Computed values

We ran PBE0-D3(BJ)//ωB97X-D3(BJ) on dissociative electron capture by gaseous C₂H₃Cl to form the CHCl⁻ anion and neutral CH₂ (parent molecule: chloroethylene) (remark: not checked against measurements) and found that its 0 K thermochemical threshold energy is 5.73 eV.
We ran rev-vdW-DF2//r2SCAN+rVV10 on the reaction AlMe3 → AlMe2* + Me* (AlMe3 = trimethylaluminium) on amorphous Al₂O₃ with 7.2 OH/nm² (1.11 nm² supercell) (remark: r2SCAN+rVV10 missed its lab check on barriers; one patch of a glass that a learned potential made; other bonds change too; the slab has a lower form) and found that its TS energy relative to separated reactants is -1.04 eV.
We ran transition-state theory on HSE06//r2SCAN+rVV10 with r2SCAN+rVV10's prefactor on a single Rh adatom on bare wurtzite ZnO(10-10) (remark: the same calculation in r2SCAN+rVV10 missed its lab check on barriers) and found that its adatom hop rate per path along the second-easiest diffusion direction at 25 °C is 0.00038 s⁻¹, its adatom hop rate per path along the second-easiest diffusion direction at 100 °C is 0.57 s⁻¹, its adatom hop rate per path along the second-easiest diffusion direction at 250 °C is 2300 s⁻¹ and its adatom hop rate per path along the second-easiest diffusion direction at 400 °C is 230000 s⁻¹.
We ran DD-PBE0 on HSE06 geometries on substitutional S on the O site in monoclinic HfO₂ (charge +3, spin 1/2, on the O site with 3 Hf at a mean 2.08 Å, about C1 symmetry, nucleus: Hf with 7 O at 2.02 to 2.24 Å and 1 S at 3.23 Å, 3.23 Å from the atom with the most spin) (remark: this charge is never the stable one) and found that its atomic spin population (Voronoi partitioning) is 0.003 electrons.
We ran rev-vdW-DF2 on surface decomposition of CH₃Br* to CH₃* + Br* on the Si termination of Mo₃Si(110) (remark: this method missed its lab check) and found that its Ea from the adsorbed reactant is 0.92 eV and its saddle-point energy with respect to the gaseous reactant is 0.32 eV.
When inward hopping of F at the Si termination of CoSi₂(111) (initial state: most stable subsurface site down to 2.58 Å, final state: most stable site 2.58–5.16 Å deep, moving atom: the most weakly adsorbed of 5 F per cell (10.1 nm⁻²), others remain adsorbed) is calculated with BEEF-vdW on rescaled rev-vdW-DF2 geometries (remark: not checked against measurements; the thin clean slab is slightly more stable with its upper planes slid; a whole plane shifted sideways, so it may depend on the slab's size; metastable, as a structure with a displaced host atom lies lower), the effective barrier for the overall process, ZPE not included is 0.49 eV.
We ran HSE06 on r2SCAN geometries on an In atom (bonded to 6 O at 2.05 to 2.32 Å) in amorphous In-Ga-Zn oxide (In:Ga:Zn = 10:1:1) (defect-free, quenched sample 1) (remark: such values missed their lab check, which had only other elements; a learned potential made the glass) and found that its ¹¹⁵In quadrupole coupling C_Q (eQV_zz/h) is -191 MHz.
We ran rev-vdW-DF2 on CH₃CH on the N/Ti-terminated (100) surface of TiN and found that its shortest adsorbate-to-substrate C–N bond distance is 1.46 Å, its shortest adsorbate-to-substrate C–Ti bond distance is 2.17 Å, its longest carbon-hydrogen bond length in the adsorbate is 1.13 Å and its C–C bond distance in the adsorbate is 1.52 Å.
We ran r2SCAN+rVV10 on the reaction Ru(chd)(CO)3 → Ru(chd)(CO)2* + CO (Ru(chd)(CO)3 = tricarbonyl(1,3-cyclohexadiene)ruthenium) at a full inhibitor layer of acetylacetone (enol) (bound by Hacac + NH2* → C5H7O2* + NH3; 3.4 per nm²), less one molecule per cell, on amorphous Si₃N₄ with 4.3×10¹⁴ cm⁻² NH₂ and 4.3×10¹⁴ cm⁻² NH (1.16 nm² supercell) (remark: not checked against measurements; a lower path may exist; from a constrained structure, not a true saddle; its edge-sharing tetrahedra may be unusually reactive; one patch of a glass that a learned potential made; the slab has a lower form) and found that its TS energy relative to separated reactants is 1.65 eV, its energy barrier with respect to the adsorbed state is 2.43 eV and its ΔE‡ shift of the TS level by the inhibitor (inhibited − uninhibited, best site on each) is 0.81 eV.
When oxygen vacancy near the a-Al₂O₃/a-InGaZnO₄ interface (1.6 Å into the amorphous InGaZnO4 from interface 2, total charge +1, reaction: H in the O vacancy → the vacancy + H on a nearby anion) is calculated with HSE06 + transition-state theory with a kT/h prefactor (remark: one path at one site in one model; not checked against measurements), the log10 of the forward rate constant (s⁻¹) from the ZPE-corrected barrier at 125 °C is -6.0 and the log10 of the forward rate constant (s⁻¹) from the ZPE-corrected barrier at 400 °C is 1.9.
When the recoil ejection of SiF from the surface of Si(111) with an on-top H monolayer (one per top Si) in which F replaces H at an areal density of 2.6 nm⁻² (recoil group: whole SiF, direction: outward normal, Si-Si bonds to surface: 3, depth of group's Si below highest atom: 1.62 Å, cell: 1.15 nm², temperature: 0 K) is calculated with r2SCAN molecular dynamics (remark: not checked against measurements), the estimated residual outward kinetic energy of SiF after escape, for a recoil energy of 7.678 eV is 0.04 eV, the estimated residual outward kinetic energy of SiF after escape, for a recoil energy of 8.1 eV is 0.46 eV and the estimated residual outward kinetic energy of SiF after escape, for a recoil energy of 9.081 eV is 1.52 eV.
When Sn on Re's site at the I2 stacking fault on (0001) in Re [P63/mmc] is calculated with r2SCAN (remark: not checked against measurements; the reference site may not be converged), the E_seg at the site nearest the fault plane, negative for binding is -0.034 eV and the ΔE_seg (most favorable site near the fault, negative = segregation favored) is -0.079 eV.
We ran PBE0-D3(BJ)//ωB97X-D3(BJ) on the gas-phase ion-pair formation e⁻ + Ta(NtBu)(NH2)3 → Ta(NH2)3⁺ + NtBu⁻ + e⁻ (remark: not checked against measurements) and found that its 0 K thermochemical threshold energy is 11.34 eV.
We ran scalar-relativistic PBE0 on the isolated neutral Ga–Kr diatomic system (pair energy minus the sum of the isolated-atom energies, lowest state found) (remark: not checked against measurements) and found that its E_int at R = 0.25 Å is 11288.7 eV, its E_int at R = 0.3 Å is 7322.8 eV, its E_int at R = 0.35 Å is 4874.1 eV, its E_int at R = 0.4 Å is 3405.7 eV, its E_int at R = 0.45 Å is 2438.8 eV and its E_int at R = 0.5 Å is 1777.1 eV.
We ran ωB97X-D3(BJ) on the TS for the gas-phase reaction of Al(CH₃)₃ with cyclo[OSiH₂OSiH₂OSiH₂] to give Al(OSiH₂OSiH₂OSiH₂CH₃)(CH₃)₂ (singlet path; second reactant: a molecular model of a siloxane ring of three Si; surface modeled: silica) and found that its distance between the Si and C atoms of the bond being made is 2.14 Å and its Mayer bond order of the incipient Si···C bond is 0.69.
When a recoiling Ge atom in Ge [Fd-3m] (bonded to 4 Ge, 144-atom cell at 0 K, kicked about 3° off [111], 3° from pointing at a bonded neighbour, on a line that passes 0.1 Å from the Ge atom 2.5 Å ahead, one trajectory after a recoil of 11.9 eV) is calculated with r2SCAN molecular dynamics, the potential energy relative to the perfect crystal at 59.36 fs is 4.54 eV, the potential energy relative to the perfect crystal at 89.69 fs is 8.16 eV, the potential energy relative to the perfect crystal at 136.51 fs is 9.05 eV, the potential energy relative to the perfect crystal at 204.01 fs is 9.04 eV, the potential energy relative to the perfect crystal at 301.51 fs is 8.37 eV and the potential energy relative to the perfect crystal at 444.01 fs is 8.18 eV.
When the gas-phase reaction LaBr2 → LaBr + Br is calculated with a collision-limit estimate on CCSD(T)//PBE0-D3(BJ) (remark: not checked against measurements; a ground state's spin is unsure), the upper limit of log10 k∞ (k∞ in s⁻¹) at 200 °C is -31.9, the upper limit of log10 k∞ (k∞ in s⁻¹) at 300 °C is -23.7 and the upper limit of log10 k∞ (k∞ in s⁻¹) at 400 °C is -17.9.
We ran HSE06 at r2SCAN's lattice on a B–F defect pair (B_{Si}–Fᵢ) in 4H-SiC (4H polytype, charge 0, Cs symmetry, local vibrational mode: the 2nd highest of 4, mostly of atoms other than the defect's F and B, in a phonon gap) (remark: its lab check passed, but had no case like this; the structure may be metastable in r2SCAN) and found that its harmonic wavenumber ν̃ is 735 cm^-1.
When the 108 O atoms in amorphous ternary oxide containing indium and gallium in a mole ratio of 1 to 2 (quenched sample no. 2, free of defects) is calculated with HSE06 on r2SCAN geometries (remark: such values missed their lab check; a learned potential made the glass), the site-averaged absolute value of C_Q for ¹⁷O (all O sites) is 4.65 MHz, the mean absolute value of C_Q (e²qQ/h) for ¹⁷O at the 82 sites bound to 3 metal centres is 5.28 MHz and the mean absolute value of C_Q (e²qQ/h) for ¹⁷O at the 24 sites bound to 4 metal centres is 2.42 MHz.
When polar orthorhombic HfO₂ (space group 29) with cation-site Tb at 12.5% and compensating O vacancies on 3.12% of the O sublattice (fully relaxed, one Hf₂₈Tb₄O₆₂ special quasirandom structure (SQS), single-domain, x_1 along the long axis and x_3 along P, with P referenced to fluorite) is calculated with LDA (remark: not checked against measurements), the elastic stiffness constant C44 is 76 GPa, the elastic stiffness constant C55 is 65 GPa and the elastic stiffness constant C66 is 105 GPa.
When rock salt GaN with Mg on 16.7% of the cation sites and Zr on 16.7% of the cation sites (stress-free, one quasi-random Ga32Mg8Zr8N48 cell) is calculated with HSE06 on r2SCAN+rVV10 geometries (remark: the same calculation in r2SCAN+rVV10 missed its lab check), the energy referenced to the wurtzite polymorph is 455.5 meV per formula unit.
We ran binary-encounter-Bethe (BEB) theory on Hartree-Fock orbitals with an ωB97M-V threshold on gaseous Al(OMe)2 (name: dimethoxoaluminium) (remark: not checked against measurements) and found that its electron-impact total ionization cross section (TICS) at 50 eV is 10.5 Å², its electron-impact total ionization cross section (TICS) at 70 eV is 11.3 Å², its electron-impact total ionization cross section (TICS) at 100 eV is 11.1 Å², its electron-impact total ionization cross section (TICS) at 200 eV is 9.01 Å², its electron-impact total ionization cross section (TICS) at 500 eV is 5.38 Å² and its electron-impact total ionization cross section (TICS) at 1000 eV is 3.29 Å².
We ran DD-r2SCAN on substitutional Sn on the Mg site in MgO [Fm3̄m] (charge-state-specific ground-state geometry) (remark: not checked against measurements) and found that its isotropic elastic dipole in charge state +2 with the Fermi level at the VBM (positive for lattice expansion) is 8.9 eV.
We ran ωB97M-V on the gas-phase reaction WO2(OtBu)2 → WO2(OH)(OtBu) + Me2C=CH2 (remark: not checked against measurements) and found that its one-step enthalpy of the transition state relative to the reactants at 298 K is 174.8 kJ/mol, its Δ‡G (one step, 298 K, 1 bar) is 170 kJ/mol, its Δ‡G (one step, 500 K, 1 bar) is 167 kJ/mol, its Δ‡G (one step, 700 K, 1 bar) is 165 kJ/mol and its single-step entropy of activation, ΔS‡, at 298 K and 1 bar is 17 J/(mol K).